Simulation summary

| compound | case | theory | remark | result |
|---|---|---|---|---|
| a-Ga-Zn-O (cation ratio Ga:Zn = 2:1) | O atom (bonded to 2 Ga and 1 Zn at 1.83 to 2.02 Å), quenched, defect-free, sample ID 4 | r2SCAN | such values missed their lab check; a learned potential made the glass | ¹⁷O NMR quadrupolar coupling parameter C_Q 5.23 MHz; ηQ 0.65 |
| a-Ga-Zn-O (cation ratio Ga:Zn = 5:1) | O atom (bonded to 3 Ga; 3.60 Å from the defect) at an O vacancy holding two H (charge 0; as two H on metals; the missing O was bonded to 3 Ga; nearest metals Ga at 1.7 Å, Ga at 1.9 Å, Ga at 2.0 Å, Ga at 3.2 Å and Zn at 3.2 Å) | HSE06 on r²SCAN geometries | such values missed their lab check; a learned potential made the glass; includes a lasting rearrangement of the glass | ¹⁷O NMR quadrupolar coupling parameter C_Q 5.65 MHz |
| a-Ga-Zn-O (cation ratio Ga:Zn = 1:5) | O atom (bonded to 3 Zn at 1.87 to 1.93 Å), quenched, defect-free, sample ID 5 | HSE06 on r²SCAN geometries | such values missed their lab check; a learned potential made the glass | ¹⁷O NMR quadrupolar coupling parameter C_Q 2.92 MHz |
| amorphous 2:1:3 indium-gallium-zinc oxide | O atom (bonded to 1 In, 1 Ga and 2 Zn; 3.69 Å from the defect) at an O vacancy holding two H (charge +2; as one H on metal and a hydroxyl; the missing O was bonded to 4 In; nearest metals In at 2.2 Å, In at 2.2 Å, In at 2.5 Å, Zn at 3.0 Å and In at 3.1 Å) | HSE06 on r²SCAN geometries | such values missed their lab check; a learned potential made the glass; includes a lasting rearrangement of the glass | ¹⁷O NMR quadrupolar coupling parameter C_Q 1.43 MHz |
| amorphous In-Zn oxide (In:Zn = 5:1) | O atom (bonded to 3 In and 1 Zn at 2.02 to 2.29 Å), defect-free, quenched sample 6 | HSE06 on r²SCAN geometries | such values missed their lab check; a learned potential made the glass | ¹⁷O NMR quadrupolar coupling parameter C_Q 3.70 MHz |
| a-In-Ga-O (cation ratio In:Ga = 2:1) | O atom (bonded to 2 In and 1 Ga; 2.86 Å from the defect) at interstitial H (charge +1; as a hydroxyl; nearest metals Ga at 2.4 Å, In at 2.6 Å, Ga at 2.8 Å, Ga at 2.9 Å and In at 3.0 Å) | LAK on r²SCAN geometries | such values missed their lab check; a learned potential made the glass | ¹⁷O NMR quadrupolar coupling parameter C_Q 4.54 MHz |
| amorphous 3:2:1 indium-gallium-zinc oxide | O atom (bonded to 2 In and 1 Ga; 2.88 Å from the defect) at interstitial H (charge -1; as H on metal; nearest metals Zn at 1.8 Å, In at 1.9 Å, Ga at 2.6 Å, Ga at 3.0 Å and In at 3.0 Å) | r2SCAN | such values missed their lab check; a learned potential made the glass; usually not the lowest form at this charge | ¹⁷O NMR quadrupolar coupling parameter C_Q 4.88 MHz; ηQ 0.41 |
| amorphous 2:3:1 indium-gallium-zinc oxide | O atom (bonded to 2 In, 1 Ga and 1 Zn at 2.02 to 2.21 Å), quenched, defect-free, sample ID 3 | HSE06 on r²SCAN geometries | such values missed their lab check; a learned potential made the glass | ¹⁷O NMR quadrupolar coupling parameter C_Q -2.19 MHz |
| a-In-Zn-O (cation ratio In:Zn = 2:1) | O atom (bonded to 2 In and 2 Zn; 2.80 Å from the defect) at interstitial H (charge -1; as H on metal; nearest metals In at 1.8 Å, In at 2.0 Å, Zn at 2.9 Å, Zn at 3.1 Å and In at 3.4 Å) | LAK on r²SCAN geometries | such values missed their lab check; a learned potential made the glass; usually not the lowest form at this charge | ¹⁷O NMR quadrupolar coupling parameter C_Q 2.45 MHz |
| amorphous 5:1:3 indium-gallium-zinc oxide | O atom (bonded to 3 In and 1 Zn; 2.30 Å from the defect) at two interstitial H from a split H2 (charge 0; as one H on metal and a hydroxyl; the metals nearest to either H are Zn at 1.7 Å, Zn at 2.0 Å, In at 2.5 Å, In at 2.6 Å and In at 2.6 Å) | HSE06 on r²SCAN geometries | such values missed their lab check; a learned potential made the glass | ¹⁷O NMR quadrupolar coupling parameter C_Q 3.13 MHz |
| non-crystalline In2O3 | O atom (bonded to 3 In; 2.81 Å from the defect) at an O vacancy holding two H (charge 0; as two H on metals; the missing O was bonded to 3 In; nearest metals In at 2.2 Å, In at 2.3 Å, In at 2.4 Å, In at 3.2 Å and In at 3.2 Å) | LAK on r²SCAN geometries | such values missed their lab check; a learned potential made the glass | ¹⁷O NMR quadrupolar coupling parameter C_Q 5.82 MHz |
| amorphous In-Ga-Zn oxide (In:Ga:Zn = 1:4:1) | O atom (bonded to 2 Ga and 1 Zn; 3.95 Å from the defect) at an O vacancy holding one H (charge -1; as H on metal; the missing O was bonded to 3 Ga and 1 Zn; nearest metals Ga at 1.5 Å, Ga at 1.8 Å, Zn at 2.2 Å, Ga at 2.4 Å and Zn at 3.4 Å) | HSE06 on r²SCAN geometries | such values missed their lab check; a learned potential made the glass; it may ionize in a larger cell; metals trap two of the electrons, and in HSE06 such forms are almost never as stable as charge +1 | ¹⁷O NMR quadrupolar coupling parameter C_Q 6.26 MHz |
| amorphous 1:2:1 indium-gallium-zinc oxide | O atom (bonded to 3 Ga at 1.84 to 1.90 Å), quenched, defect-free, sample ID 7 | r2SCAN | such values missed their lab check; a learned potential made the glass | ¹⁷O NMR quadrupolar coupling parameter C_Q 5.25 MHz; ηQ 0.26 |
| non-crystalline Ga2O3 | O atom (bonded to 3 Ga; 2.62 Å from the defect) at an O vacancy (charge 0; the missing O was bonded to 3 Ga; nearest metals Ga at 1.4 Å, Ga at 1.5 Å, Ga at 2.3 Å, Ga at 3.3 Å and Ga at 3.3 Å) | HSE06 on r²SCAN geometries | such values missed their lab check; a learned potential made the glass | ¹⁷O NMR quadrupolar coupling parameter C_Q 5.63 MHz |
| amorphous 5:1:6 indium-gallium-zinc oxide | O atom (bonded to 2 In, 1 Ga and 1 Zn; 2.63 Å from the defect) at an O vacancy with one H 2.5 Å away (charge -1; as H on metal; the missing O was bonded to 3 In; the metals nearest to the vacant site are In at 1.9 Å, In at 2.2 Å, In at 2.4 Å, In at 2.5 Å and Ga at 3.6 Å) | r2SCAN | such values missed their lab check; a learned potential made the glass; it may ionize in a larger cell; metals trap two of the electrons, and in HSE06 such forms are almost never as stable as charge +1; includes a lasting rearrangement of the glass | ¹⁷O NMR quadrupolar coupling parameter C_Q 1.81 MHz; ηQ 0.82 |
| a-In-Zn-O (cation ratio In:Zn = 1:2) | O atom (bonded to 4 Zn; 2.99 Å from the defect) at an O vacancy with one H 2.5 Å away (charge -1; as H on metal; the missing O was bonded to 1 In and 3 Zn; the metals nearest to the vacant site are In at 1.6 Å, Zn at 1.8 Å, Zn at 1.8 Å, Zn at 2.1 Å and In at 3.4 Å) | HSE06 on r²SCAN geometries | such values missed their lab check; a learned potential made the glass; it may ionize in a larger cell; metals trap two of the electrons, and in HSE06 such forms are almost never as stable as charge +1 | ¹⁷O NMR quadrupolar coupling parameter C_Q 1.57 MHz |
| a-Ga-Zn-O (cation ratio Ga:Zn = 1:1) | O atom (bonded to 2 Ga and 1 Zn; 3.38 Å from the defect) at an O vacancy (charge +2; the missing O was bonded to 2 Ga and 1 Zn; nearest metals Zn at 1.8 Å, Ga at 2.0 Å, Ga at 2.4 Å, Ga at 3.0 Å and Zn at 3.2 Å) | r2SCAN | such values missed their lab check; a learned potential made the glass | ¹⁷O NMR quadrupolar coupling parameter C_Q 5.74 MHz; ηQ 0.29 |
| amorphous 3:1:2 indium-gallium-zinc oxide | O atom (bonded to 2 In and 2 Zn; 3.81 Å from the defect) (the lower in coupling of 2 such) at an O vacancy (charge +2; the missing O was bonded to 1 In, 1 Ga and 1 Zn; nearest metals Zn at 1.8 Å, Ga at 2.0 Å, In at 2.6 Å, In at 3.3 Å and In at 3.4 Å) | r2SCAN | such values missed their lab check; a learned potential made the glass; the structure isn't a minimum in HSE06 | ¹⁷O NMR quadrupolar coupling parameter C_Q -3.10 MHz; ηQ 0.65 |
| amorphous In-Ga oxide (In:Ga = 1:5) | O atom (bonded to 1 In and 2 Ga; 3.69 Å from the defect) at an O vacancy holding one H (charge -1; as H on metal; the missing O was bonded to 1 In and 2 Ga; nearest metals Ga at 1.8 Å, In at 2.1 Å, Ga at 2.1 Å, Ga at 3.4 Å and Ga at 3.6 Å) | r2SCAN | such values missed their lab check; a learned potential made the glass; metals trap two of the electrons, and in HSE06 such forms are almost never as stable as charge +1 | ¹⁷O NMR quadrupolar coupling parameter C_Q 4.75 MHz; ηQ 0.49 |
| a-In-Ga-O (cation ratio In:Ga = 1:2) | O atom (bonded to 1 In and 3 Ga; 3.13 Å from the defect) at an O vacancy holding one H (charge +1; as H on metal; the missing O was bonded to 3 Ga; nearest metals Ga at 1.9 Å, Ga at 2.3 Å, Ga at 2.7 Å, Ga at 2.9 Å and Ga at 2.9 Å) | HSE06 on r²SCAN geometries | such values missed their lab check; a learned potential made the glass; the sign means little, as η is near 1 | ¹⁷O NMR quadrupolar coupling parameter C_Q -3.32 MHz |
| amorphous In-Ga oxide (In:Ga = 3:1) | O atom (bonded to 4 In at 2.13 to 2.24 Å), defect-free, quenched sample 7 | r2SCAN | such values missed their lab check; a learned potential made the glass | ¹⁷O NMR quadrupolar coupling parameter C_Q 2.75 MHz; ηQ 0.89 |
| low-density a-InGaZnO4 (ρ = 5.24 g/cm³) | O atom (bonded to 2 In, 1 Ga and 1 Zn; to 1 In, 1 Ga and 1 Zn without the defect; 3.53 Å from the defect) at an O vacancy with one H 2.5 Å away (charge -1; as H on metal; the missing O was bonded to 1 In and 2 Zn; the metals nearest to the vacant site are Zn at 1.2 Å, In at 1.9 Å, Zn at 2.8 Å, Ga at 3.1 Å and Ga at 3.4 Å) | r2SCAN | such values missed their lab check; a learned potential made the glass; metals trap two of the electrons, and in HSE06 such forms are almost never as stable as charge +1; the sign means little, as η is near 1 | ¹⁷O NMR quadrupolar coupling parameter C_Q 2.33 MHz; ηQ 0.92 |
| a-Ga-Zn-O (cation ratio Ga:Zn = 1:2) | O atom (bonded to 4 Zn; 3.72 Å from the defect) at an O vacancy (charge 0; the missing O was bonded to 1 Ga and 3 Zn; nearest metals Zn at 1.4 Å, Ga at 1.7 Å, Zn at 1.9 Å, Zn at 2.4 Å and Zn at 3.4 Å) | LAK on r²SCAN geometries | such values missed their lab check; a learned potential made the glass | ¹⁷O NMR quadrupolar coupling parameter C_Q 2.14 MHz |
| amorphous 3:1:1 indium-gallium-zinc oxide | O atom (bonded to 2 In, 1 Ga and 1 Zn; to 1 In, 1 Ga and 1 Zn without the defect; 3.42 Å from the defect) at interstitial H (charge -1; as a hydroxyl; nearest metals Ga at 2.4 Å, Zn at 2.5 Å, In at 2.6 Å, In at 2.8 Å and In at 2.9 Å) | r2SCAN | such values missed their lab check; a learned potential made the glass; it may ionize in a larger cell; metals trap two of the electrons, and in HSE06 such forms are almost never as stable as charge +1; includes a lasting rearrangement of the glass | ¹⁷O NMR quadrupolar coupling parameter C_Q 4.03 MHz; ηQ 0.69 |